Relaxed structures from a DFT study of one impact of a neutral 50 eV Ar atom on bare amorphous Al2O3; incident along the normal, on a line that passes 0.83 Å from O 1.5 Å below the top and 1.21 Å from Al 1.9 Å below the top

They can include metastable forms, forms that only their symmetry keeps from distorting, and reference structures, such as a clean host or a free molecule. Many lattices were held, and may come from another functional. Learned potentials proposed many of the starting structures, and made any amorphous part.

A slab after an impact (72 Al, 1 Ar, 12 H and 114 O atoms), relaxed in r2SCAN with the first 60 atoms held:
199
Lattice="10.2898 10.699 0 -10.437 10.699 0 0 0 24.1" pbc="T T F"
H 0.559 4.656 2
H 0.485 15.355 2
H -0.83 11.412 2.199
H 9.533 11.412 2.199
H -4.731 10.403 2.731
H 5.632 10.403 2.731
O 0.467 5.129 2.829
O -0.616 10.666 2.761
O 9.748 10.666 2.761
O 0.393 15.828 2.829
H -1.147 6.821 3.071
H -1.221 17.52 3.071
O -5.282 10.394 3.52
O 5.081 10.394 3.52
H -4.587 14.024 3.611
H 5.776 14.024 3.611
O -1.696 6.339 3.703
H -9.363 10.731 3.696
H 1 10.731 3.696
O -1.77 17.038 3.703
O -0.469 2.857 3.856
O -3.055 9.059 3.923
O 7.309 9.059 3.923
O -0.542 13.556 3.856
O -3.043 11.811 4.008
O 7.321 11.811 4.008
O -5.227 13.43 4.013
O 5.137 13.43 4.013
O 2.407 3.369 4.13
Al -0.915 4.684 4.081
Al 1.776 5.05 4.104
O 2.843 6.349 4.106
Al -1.723 10.293 4.097
Al 8.641 10.293 4.097
O 2.334 14.068 4.13
Al -0.988 15.383 4.081
Al 1.702 15.749 4.104
O 2.77 17.048 4.106
O -8.729 11.228 4.281
O 1.634 11.228 4.281
Al 1.059 2.227 4.485
Al 0.985 12.926 4.485
O -2.481 4.029 4.639
Al -4.743 11.76 4.626
Al 5.621 11.76 4.626
O -2.555 14.728 4.639
O -0.754 8.793 4.656
O -0.828 19.492 4.656
Al -1.891 2.212 4.85
Al -4.665 9.097 4.78
Al 5.698 9.097 4.78
Al -1.964 12.911 4.85
Al -2.292 7.673 4.858
Al -2.366 18.371 4.858
O -6.587 9.044 5.201
O 3.776 9.044 5.201
O 0.419 4.942 5.326
Al -6.573 13.875 5.336
Al 3.79 13.875 5.336
O 0.345 15.641 5.326
Al 2.937 10.614 5.42
O -1.039 11.391 5.418
O 9.31 11.396 5.446
O 3.923 12.05 5.408
Al 3.01 18.146 5.364
Al 3.142 7.371 5.463
O -4.109 7.526 5.54
Al -7.441 10.635 5.497
O -6.41 12.055 5.479
O 6.352 7.571 5.579
O -4.402 10.424 5.999
O 5.949 10.393 5.989
Al -3.454 4.231 6.132
O 0.807 2.317 6.239
Al -0.071 8.296 6.18
O 0.788 12.988 6.216
O -5.272 14.832 6.223
Al -3.516 14.847 6.17
O 5.057 14.918 6.225
O 1.488 18.427 6.19
Al -0.195 18.98 6.237
O -1.395 7.154 6.399
O 1.589 7.64 6.406
O -1.486 17.795 6.364
O -2.808 13.221 6.541
O -2.61 2.678 6.554
O 2.749 4.073 6.617
O 2.666 14.678 6.645
Al 0.981 4.01 6.741
O 4.151 6.624 6.656
Al 0.157 11.315 6.738
Al 0.23 0.583 6.781
O -6.528 6.727 6.809
Al 0.859 14.668 6.794
O 2.018 10.658 6.942
O -8.406 10.72 6.981
O -3.126 5.594 7.172
Al 5.946 6.828 7.227
Al -4.614 6.859 7.201
O -3.102 16.183 7.228
O -0.279 9.616 7.343
O -0.403 20.283 7.427
Al 4.018 4.956 7.611
Ar 5.295 12.53 7.569
Al 6.07 9.959 7.704
Al -4.469 10.141 7.733
Al 3.855 15.537 7.735
Al -1.478 6.074 7.846
Al -1.379 16.75 7.822
Al 2.008 17.755 7.796
O -0.176 4.692 7.915
Al -2.348 12.497 8.05
Al 7.979 12.562 8.029
O -0.355 15.16 8.044
Al 1.699 7.226 8.142
O -0.608 12.173 8.108
O -0.595 1.356 8.235
O 6.478 8.305 8.213
O -4.27 8.385 8.179
O 7.497 10.881 8.231
O 0.196 17.813 8.241
Al 2.75 10.326 8.545
O -3.061 10.954 8.508
O -5.224 5.899 8.635
O 5.179 5.95 8.646
O -0.035 7.298 8.594
O 4.517 10.27 8.62
O -5.976 10.624 8.59
O 2.346 16.215 8.649
O 2.423 5.713 8.656
Al -7.85 10.477 8.714
O -7.994 8.541 8.794
O -5.957 14.198 8.779
Al -0.464 8.989 9.003
O 4.228 14.246 9.037
O 2.165 8.701 9.072
Al 0.229 19.374 9.097
Al 8.926 10.493 9.267
O 2.122 11.854 9.41
O -8.176 12.223 9.413
O -2.934 13.493 9.421
O -9.645 10.365 9.527
O 7.346 13.358 9.489
O -1.857 5.569 9.592
Al 0.329 11.978 9.611
O -1.718 16.673 9.645
Al -0.322 4.7 9.723
O -1.556 19.477 9.71
Al 0.496 1.425 9.786
O -2.008 8.715 9.806
Al -3.683 8.285 9.876
Al 7.125 8.462 9.936
Al -4.579 13.979 9.894
O -0.354 10.438 10.023
Al -6.997 13.365 9.954
Al 5.705 13.84 10.048
Al -0.656 15.145 9.953
Al 3.225 13.146 10.075
O -0.05 3.064 10.2
Al 5.124 6.175 10.347
Al -2.379 10.454 10.273
Al 2.396 5.443 10.434
Al -5.324 5.959 10.374
Al 4.935 10.574 10.446
Al -5.595 10.743 10.39
O -0.278 13.405 10.366
Al 2.181 15.921 10.417
O 6.503 9.944 10.533
Al -7.731 8.257 10.597
O -4.122 9.83 10.609
O 4.78 12.368 10.6
O -5.516 12.521 10.615
O 9.159 11.606 10.669
O 0.695 5.641 10.817
O 6.475 7.137 10.834
O 0.519 16.143 10.823
O 0.812 18.757 10.821
Al -1.682 2.574 10.863
O 2.893 3.923 10.949
O 3.501 6.79 10.876
O -3.995 6.95 10.875
Al 2.619 8.415 10.892
O -6.987 9.797 10.862
O -4.43 15.413 10.924
O 3.326 17.306 10.859
Al -1.942 13.242 11.026
O 2.51 14.354 11.013
O 5.826 15.268 11.028
O 3.546 9.822 11.102
Al -0.463 17.592 11.111
Al -2.819 16.428 11.244
Al -2.712 5.5 11.274
O -1.895 14.898 11.426
O -2.336 11.683 11.467
Al -0.095 6.955 11.69
O 1.094 8.155 11.654
O -2.063 3.916 11.799
O -1.649 6.61 12.172
O -1.748 17.469 12.186
